At the DFT (PBEsol) level, neutral Oᵢ in stishovite (SiO₂) [P4₂/mnm] (24-atom simulation cell, O-rich chemical potentials) (remark: doubtful: it includes the strain energy of another functional's geometry) shows a formation energy of 4.9 eV.
According to MACE-MPA-0 (machine-learned potential), a neutral H interstitial in α-Zr [P63/mmc] (36-atom cell, from the pure elements) has a formation energy of -0.6 eV.
According to PET-OMAD-S+D3(BJ) (machine-learned potential), a neutral Ga-on-In antisite in InGaS2 [P-3m1] (under +0.75% of biaxial strain in the (0001) plane, 32-atom cell, from the pure elements) has a formation energy of -0.3 eV.
According to PBE+rVV10L, neutral Ta_Zr in ZrTaS₄ [P2/m] (24-atom simulation cell, with respect to the elemental phases) (remark: doubtful: it includes the strain energy of another functional's geometry) has a formation energy of 1.6 eV.
At the DFT (PBE) level, neutral Sbᵢ in GaIn₄Sb₅ [R3m] (30-atom simulation cell, with respect to the elemental phases) (remark: doubtful: it includes the strain energy of another functional's geometry) shows a formation energy of 2.3 eV.
According to r²SCAN+rVV10, neutral Sbᵢ in GeSb₂S₄ [R3m] (28-atom simulation cell, with respect to the elemental phases) (remark: doubtful: it includes the strain energy of another functional's geometry) has a formation energy of 2.2 eV.
According to optB88-vdW, a neutral Sn vacancy in SnPbSSe [R3m] (28-atom cell, from the pure elements) (remark: doubtful: it includes the strain energy of another functional's geometry) has a formation energy of 1.4 eV.
At the DFT (PBEsol) level, neutral Snᵢ in SnMg₂GeO₆ [R3] (40-atom simulation cell, with respect to the elemental phases) shows a formation energy of 6.5 eV.
According to DFT-LDA, neutral V_Hf (site 3 of 3) in NbHf₅C₆ [P3̄m1] (48-atom simulation cell, with respect to the elemental phases) has a formation energy of 8.7 eV.
At the SevenNet-l3i5 (machine-learned potential) level, neutral V_Zn (site 2 of 4) in Zn₄Cd₂Se₃Te₃ [P3m1] (36-atom simulation cell, with respect to the elemental phases) shows a formation energy of 2.1 eV.
According to MACE-MPA-0 (machine-learned potential), neutral V_O (next to 1 Al and 1 Ta) in NbTaAl₂N₄O₂ [P1] (30-atom simulation cell, with respect to the elemental phases) has a formation energy of 6.3 eV.
At the SevenNet-0 (machine-learned potential) level, neutral Hᵢ in Ti₃NbO₈ [Cmmm] (24-atom simulation cell, with respect to the elemental phases) shows a formation energy of 0.4 eV.
At the AM05 level, a neutral Sn-on-Si antisite (next to 3 C) in Sn2Si3C4Ge [Cm] (30-atom cell, from the pure elements) (remark: doubtful: it includes the strain energy of another functional's geometry) shows a formation energy of 0.6 eV.
At the SevenNet-l3i5 (machine-learned potential) level, neutral V_S in TiHfSSe₃ [P3m1] (24-atom simulation cell, with respect to the elemental phases) (remark: doubtful: it includes the strain energy of another functional's geometry) shows a formation energy of 3.4 eV.
According to DFT (PBE), neutral V_Ti in rhombohedral TiBaO₃ (referenced to the elemental phases, 35 atoms per supercell, biaxial ε_∥ = -1.6% in (0001)) has a formation energy of 13.6 eV.
At the PET-OMat-S (machine-learned potential) level, neutral Ti_Sr (site 1 of 2) in SnTi₂Sr₂BaO₉ [P3m1] (30-atom simulation cell, with respect to the elemental phases) shows a formation energy of 2.4 eV.
According to DFT-LDA, neutral Cuᵢ in CuAu-type InCuSe₂ (32-atom simulation cell, with respect to the elemental phases) (remark: doubtful: it includes the strain energy of another functional's geometry) has a formation energy of 1.5 eV.
According to SevenNet-l3i5 (machine-learned potential), neutral Si_Co in NiCo₃Si₈ [Pm3̄m] (24-atom simulation cell, with respect to the elemental phases) has a formation energy of 2.8 eV.
According to SevenNet-l3i5 (machine-learned potential), a neutral Na vacancy (site 3 of 3) in Na5LiF6 [P-3m1] (36-atom cell, from the pure elements) has a formation energy of 5.2 eV.
At the DFT (PBEsol) level, a neutral Sb interstitial in rock-salt YSb [Fm-3m] (32-atom cell, Y-rich) shows a formation energy of 6.3 eV.
At the DFT-LDA level, neutral V_Sn in SnGeSeTe [R3m] (28-atom simulation cell, with respect to the elemental phases) (remark: doubtful: it includes the strain energy of another functional's geometry) shows a formation energy of 1.2 eV.
At the DFT (PBE) level, a neutral C vacancy in Ti4CN3 [Cmmm] (32-atom cell, from the pure elements) shows a formation energy of 1.0 eV.
At the PET-OMat-S (machine-learned potential) level, neutral V_Si (site 4 of 6) in Si₆C₅Ge [P1] (36-atom simulation cell, with respect to the elemental phases) shows a formation energy of 4.3 eV.
At the PET-OMat-S (machine-learned potential) level, neutral Sb_In (next to 1 P and 3 Sb) in Ga₄In₂PSb₅ [Pm] (24-atom simulation cell, with respect to the elemental phases) shows a formation energy of 1.2 eV.
At the PET-OMat-S (machine-learned potential) level, neutral V_Fe in FeBr₃ [R3̄] (32-atom simulation cell, Br-rich chemical potentials) (remark: doubtful: it includes the strain energy of another functional's geometry) shows a formation energy of -0.7 eV.
At the DFT-LDA level, a neutral Se vacancy in TaMoS2Se2 [P-6m2] (24-atom cell, from the pure elements) (remark: doubtful: it includes the strain energy of another functional's geometry) shows a formation energy of 2.6 eV.
At the DFT (PBEsol) level, neutral V_Ti (3-fold site) in SnTi₂MnO₆ [R3] (40-atom simulation cell, with respect to the elemental phases) (remark: doubtful) shows a formation energy of 5.2 eV.
At the r2SCAN meta-GGA level, neutral V_Ge in SnGe [Pmma] (32-atom simulation cell, Ge-rich chemical potentials) shows a formation energy of 1.9 eV.
At the SevenNet-l3i5 (machine-learned potential) level, neutral V_Ge (14-fold site) in NbTiGe₄ [F222] (36-atom simulation cell, with respect to the elemental phases) shows a formation energy of 1.0 eV.
According to PET-OMat-S (machine-learned potential), a neutral Hf-on-Nb antisite in HfTaNbC3 [I4mm] (30-atom cell, from the pure elements) has a formation energy of -1.1 eV.
At the SevenNet-l3i5 (machine-learned potential) level, neutral Pt_Ni in L12-ordered NiPt₃ (32-atom simulation cell, Pt-rich chemical potentials) shows a formation energy of 0.1 eV.
According to MACE-MPA-0 (machine-learned potential), neutral Gaᵢ in GaIn₅N₆ [P3m1] (36-atom simulation cell, with respect to the elemental phases) has a formation energy of 2.6 eV.